[r²SCAN on r²SCAN+rVV10 geometries] clean AlN(10-10) surface, surface N atom (bonded to 3 Al, and to Al of the adsorbate; level with the adsorbate-free surface's top heavy atom; one of 2 alike) beside reacted AlEt3 (split into C4H10Al (on Al and N) and C2H5 (on Al)), surface coverage 1.08 nm⁻² (remark: other products may be lower): ground-state Bader charge of N = -2.40 e, Bader charge on core-ionised N, counting the hole's positive charge = -1.77 e, peak-to-peak variation of the initial-state nitrogen 1s shift among like atoms = 0.23 eV
[r²SCAN] wurtzite gallium(III) nitride, B_Ga–S_N complex, charge +1, atom: N with 1 B at 1.59 Å and 3 Ga at 1.99 to 2.03 Å, 1.6 Å from the defect: ground-state Bader charge of N = -1.77 e, Bader charge difference Δq of N (defective minus pristine crystal) = -0.16 e
[r²SCAN on r²SCAN+rVV10 geometries] bare Cu(111), N atom (bonded to 2 C and Ge, and to Cu of the surface) of intact adsorbed Ge(NMe2)4, coverage 1.14 per nm² (remark: the hole is probably overscreened in this small cell): Bader charge on core-ionised N, counting the hole's positive charge = -1.16 e, Bader electrons gained by the adsorbate upon core-hole creation (overestimates the charge transfer) = 0.45
[r²SCAN on r²SCAN+rVV10 geometries] clean cubic TaN(100) in a distorted geometry, N atom (bonded to 2 C and Hf, and to Ta of the surface; N-C 1.47 Å, N-Hf 2.12 Å, N-surface Ta 2.35 Å) of intact adsorbed Hf(NMe2)4, surface coverage 0.65 nm⁻² (remark: the thin slab distorts; the surface is metastable, as it has a lower form): ground-state Bader charge of N = -1.31 e
[r²SCAN on r²SCAN+rVV10 geometries] pristine β-Si3N4(0001), N atom (in C2H8NSi; bonded to 2 C and Si, and to Si of the surface) of reacted SiH3(NMe2) (split into C2H8NSi (on N and Si) and H (on Si)), surface coverage 0.67 nm⁻² (remark: the surface is metastable, as it has a lower form; other products may be lower): ground-state Bader charge of N = -1.62 e, Bader charge on core-ionised N, counting the hole's positive charge = -1.40 e, Bader electrons gained by the adsorbate upon core-hole creation (overestimates the charge transfer) = 0.22
[r²SCAN on r²SCAN+rVV10 geometries] TiN(111) with a complete NH monolayer at the would-be N positions, surface N atom (bonded to 3 Ti, and to Ti of the adsorbate; level with the adsorbate-free surface's top heavy atom) beside the adsorbed product of the step N-Ti(NEtMe)3* + NH3 → N-Ti(NH2)(NEtMe)2* + HNEtMe (earlier: Ti(NEtMe)4 binds at N-H and loses NEtMe as HNEtMe), surface coverage 1.08 nm⁻² (remark: an idealized termination; the product may have lower forms): ground-state Bader charge of N = -1.53 e, Bader charge on core-ionised N, counting the hole's positive charge = -1.34 e
[r²SCAN on r²SCAN+rVV10 geometries] hydroxyl-covered anatase TiO2(001) with a terminal OH density of 4.7 × 10¹⁴ cm⁻², N atom (in C6H16N, which has no bond to the surface; bonded to H and 3 C; donating an H bond to O) of reacted NEt3 (turned into C6H16N (with H from the slab, with no bond to the surface)), surface coverage 0.78 nm⁻² (remark: the real surface's full reconstruction is left out; other products may be lower): ground-state Bader charge of N = -1.12 e, Bader charge on core-ionised N, counting the hole's positive charge = -1.17 e, Bader electrons gained by the adsorbate upon core-hole creation (overestimates the charge transfer) = 0.11
[r²SCAN] additional N atom in a-Mo2C, one cell, lowest-energy site, Mo neighbor distances 2.11, 2.12, 2.16, 2.20, 2.26, 2.35 Å (remark: a most stable site has a host atom moved to another place, and a lower one may have been missed; a learned potential made the glass): atoms-in-molecules (AIM) net charge on the N atom = -1.41 e, approx. partial volume V_N = 2.1 Å³, maximum atomic displacement in the host (occurring for C) = 2.42 Å
[r²SCAN on r²SCAN+rVV10 geometries] hydroxyl-terminated α-Al2O3(0001) at a bridging OH coverage of 15.3 nm⁻², N atom (in C2H7NSi; bonded to 2 C and Si; accepting an H bond from O) of the adsorbed product of the step O-H* + O-SiH(NMe2)2* → (O)2SiH(NMe2)* + HNMe2 (earlier: SiH(NMe2)3 binds at O-H and loses NMe2 as HNMe2), surface coverage 0.73 nm⁻² (remark: the product may have lower forms): ground-state Bader charge of N = -1.47 e, Bader charge on core-ionised N, counting the hole's positive charge = -1.31 e, Bader electrons gained by the adsorbate upon core-hole creation (overestimates the charge transfer) = 0.17
[r²SCAN on r²SCAN+rVV10 geometries] bare Cu2O(111), N atom (bonded to 2 H and C, and to Cu of the surface) of intact adsorbed aniline, coverage 0.81 per nm² (remark: another termination may be more stable; the surface is metastable, as it has a lower form; includes a rearrangement of the slab): ground-state Bader charge of N = -1.22 e, Bader charge on core-ionised N, counting the hole's positive charge = -1.28 e, Bader electrons gained by the adsorbate upon core-hole creation (overestimates the charge transfer) = 0.26
[r²SCAN on r²SCAN+rVV10 geometries] amorphous InGaZnO4 with 6.9 OH per nm², N atom (bonded to 2 C and Ga, and to Ga of the surface) of intact adsorbed Ga(NMe2)3, coverage 0.86 per nm² (remark: one small patch, and a learned potential made the glass; the surface is metastable, as it has a lower form; a bond of the surface opens): ground-state Bader charge of N = -1.26 e, Bader charge on core-ionised N, counting the hole's positive charge = -1.19 e, Bader electrons gained by the adsorbate upon core-hole creation (overestimates the charge transfer) = 0.23
[r²SCAN on r²SCAN+rVV10 geometries] surface-hydroxylated m-HfO2(-111) (2.3 OH_t and 2.3 OH_br per nm²), N atom (in C12H30N4W; bonded to 2 C and W, and to Hf of the surface; N-C 1.47 Å, N-W 2.14 Å, N-surface Hf 2.43 Å) of reacted W(NtBu)2(NMe2)2 (turned into C12H31N4OW (with OH from the slab, on Hf and O)), surface coverage 0.57 nm⁻² (remark: other products may be lower): ground-state Bader charge of N = -1.24 e, Bader charge on core-ionised N, counting the hole's positive charge = -1.19 e, Bader electrons gained by the adsorbate upon core-hole creation (overestimates the charge transfer) = 0.21
[r²SCAN on r²SCAN+rVV10 geometries] bare InP(110), N atom (in C6H18N3Sn; bonded to 2 C and Sn) of reacted Sn(NMe2)4 (split into C6H18N3Sn (on In) and C2H6N (on P)), coverage 0.68 per nm² (remark: other products may be lower): ground-state Bader charge of N = -1.29 e, Bader charge on core-ionised N, counting the hole's positive charge = -1.19 e, Bader electrons gained by the adsorbate upon core-hole creation (overestimates the charge transfer) = 0.21
[r²SCAN on r²SCAN+rVV10 geometries] bare, unpassivated NiSi(010) (space group No. 62, Pnma setting, b shortest), N atom (bonded to 2 C and Zr, and to Si of the surface; one of 2 alike) of intact adsorbed ZrCp(NMe2)3, surface coverage 0.44 nm⁻² (remark: the thin slab distorts; the surface is metastable, as it has a lower form; partly dissociated, with a bond stretched by over 18%): ground-state Bader charge of N = -1.48 e, Bader charge on core-ionised N, counting the hole's positive charge = -1.33 e, Bader electrons gained by the adsorbate upon core-hole creation (overestimates the charge transfer) = 0.48, peak-to-peak variation of the initial-state nitrogen 1s shift among like atoms = 0.16 eV
[r²SCAN] monoclinic gallia, N_O–S_O complex, charge -1, on the O site with 4 Ga at 1.87 to 2.07 Å and the O site with 3 Ga at 1.84 to 1.94 Å, atom: N with 4 Ga at 1.85 to 1.99 Å, part of the defect: ground-state Bader charge of N = -1.58 e
[r²SCAN on r²SCAN+rVV10 geometries] hydroxylated hexagonal La2O3(0001) (10.0 OH/nm²), N atom (in C4H12N2Zr; bonded to 2 C and Zr; one of 2 alike) of the adsorbed product of the step O-H* + O-Zr(NMe2)3* → (O)2Zr(NMe2)2* + HNMe2 (earlier: Zr(NMe2)4 binds at O-H and loses NMe2 as HNMe2), surface coverage 0.83 nm⁻² (remark: one of several forms of this termination; the surface is metastable, as it has a lower form; the product may have lower forms): ground-state Bader charge of N = -1.32 e, peak-to-peak variation of the initial-state nitrogen 1s shift among like atoms = 0.14 eV
[r²SCAN on r²SCAN+rVV10 geometries] Mo(110), with half a layer of O in threefold hollows (2×1), N atom (bonded to 2 C and Si) of intact adsorbed SiH3(NMe2), coverage 0.89 per nm² (remark: at best metastable, as a reacted form is lower): ground-state Bader charge of N = -1.57 e, Bader charge on core-ionised N, counting the hole's positive charge = -1.34 e, Bader electrons gained by the adsorbate upon core-hole creation (overestimates the charge transfer) = 0.38
[r²SCAN on r²SCAN+rVV10 geometries] O-precovered Ru(0001) (0.25 ML, hcp sites, 2×2), N atom (bonded to H and 2 C, and to Ru of the surface; donating an H bond to O) of intact adsorbed HNEt2, surface coverage 0.99 nm⁻²: ground-state Bader charge of N = -1.12 e, Bader charge on core-ionised N, counting the hole's positive charge = -1.19 e, Bader electrons gained by the adsorbate upon core-hole creation (overestimates the charge transfer) = 0.38
[r²SCAN] h-boron nitride, N_B–Si_B complex, at the measured lattice, charge +1, atom: N with 3 N at 1.46 to 1.49 Å, part of the defect: ground-state Bader charge of N = 0.02 e, Bader charge difference Δq of N (defective minus pristine crystal) = 2.24 e
[r²SCAN on r²SCAN+rVV10 geometries] OH- and H-passivated Si(100)-2×1 (one of each per dimer, OH lining one side of the row and H the other), N atom (in C12H31MoN4; bonded to C and Mo; one of 2 alike) of reacted Mo(NtBu)2(NMe2)2 (turned into C12H31MoN4 (with H from the slab, on O)), surface coverage 0.42 nm⁻² (remark: the surface is metastable, as it has a lower form; other products may be lower; less sure, as electrons probably drifted into a level that the hole pulls down): Bader charge on core-ionised N, counting the hole's positive charge = -1.07 e, Bader electrons gained by the adsorbate upon core-hole creation (overestimates the charge transfer) = 0.25
[r²SCAN on r²SCAN+rVV10 geometries] amorphous Ta2O5 surface with OH at an areal density of 4.7 nm⁻², N atom (in C4H12HfN2; bonded to 2 C and Hf; one of 2 alike) of the adsorbed product of the step O-H* + O-Hf(NMe2)3* → (O)2Hf(NMe2)2* + HNMe2 (earlier: Hf(NMe2)4 binds at O-H and loses NMe2 as HNMe2), surface coverage 0.79 nm⁻² (remark: one small patch, and a learned potential made the glass; the surface is metastable, as it has a lower form; the product may have lower forms): ground-state Bader charge of N = -1.29 e, Bader charge on core-ionised N, counting the hole's positive charge = -1.19 e, Bader electrons gained by the adsorbate upon core-hole creation (overestimates the charge transfer) = 0.17, peak-to-peak variation of the initial-state nitrogen 1s shift among like atoms = 0.13 eV
[r²SCAN] TiN(111)/orthorhombic Hf0.5Zr0.5O2/TiN(111) stack with 5.6 additional O atoms per nm², N atom (bonded to 5 Ti at 2.01 to 2.17 Å and 1 La at 2.37 Å; bonded to the added La; 1.2 Å into the electrode from the electrode's outer plane that the polarization points towards) at La on Ti's site (0.3 Å outside the electrode's outer plane that the polarization points towards) in a stack (remark: one small model of the interface; the oxide has a head-to-head domain wall): ground-state Bader charge of N = -1.81 e
[r²SCAN on r²SCAN+rVV10 geometries] Ta(110) (clean surface), N atom (bonded to 2 C and Hf) of intact adsorbed HfCp(NMe2)3, surface coverage 0.81 nm⁻² (remark: partly dissociated, with a bond stretched by over 18%): ground-state Bader charge of N = -1.27 e
[r²SCAN on r²SCAN+rVV10 geometries] bare Ge(100), with buckled dimers (p(2×2)), N atom (bonded to H and 2 Si, and to Ge of the surface) of intact adsorbed SiMe3(NHSiMe3), coverage 0.78 per nm²: ground-state Bader charge of N = -1.86 e, Bader charge on core-ionised N, counting the hole's positive charge = -1.58 e, Bader electrons gained by the adsorbate upon core-hole creation (overestimates the charge transfer) = 0.28